Formula, Symmetry, Case, Functional, Remark, Result
TiRh₅As, "P4/mmm, tetragonal", "neutral Rh-on-Ti antisite defect (Rh_Ti), 28-atom cell, from the pure elements", vdW-DF3-opt2, doubtful: it includes the strain energy of another functional's geometry, energy of formation 3.10 eV
gadolinium digermanate, "C2/m, monoclinic", "neutral O vacancy defect (v_O) (site 3 of 3), 33-atom cell", DFT (PBEsol), -, net spin magnetic moment per cell 42 Bohr magnetons; largest on-site spin moment 6.855 Bohr magnetons
CsLaTe2, R3m, "Bi substituting for Te (site 1 of 2), 1 in 14", HSE06 hybrid DFT, doubtful: it includes the strain energy of another functional's geometry, ΔE_sub 2.82 eV
Ti₄Co₇Ge₆, "Im-3m, cubic", "Al-for-Ge substitution (Al_Ge), 1 in 12", HSE06 hybrid DFT, -, DOS within ~0.4 eV of EF 0.546 states/eV per atom
HfNiP, "Pnma, orthorhombic", "(010) facet, 7.3 Å film", rev-vdW-DF2, -, DOS within ~0.2 eV of EF 0.836 states/eV per atom
YbNi₂Si₂, "I4/mmm, tetragonal", "Pt-for-Ni substitution (Pt_Ni), 1 in 10", r2SCAN meta-GGA, "doubtful: the average over energy may be far from the value at the Fermi level itself, and can even change the other way", DOS within ~0.4 eV of EF 2.392 states/eV per atom
Ba₆Ni₂S₇O, "C2, monoclinic", -, DFT (PBEsol), -, formation energy -1.67 eV atom⁻¹
Sr₄Cu₂Al₃, "C2/m, monoclinic", -, HSE06 hybrid DFT, -, DOS within ~0.2 eV of EF 0.510 states/eV per atom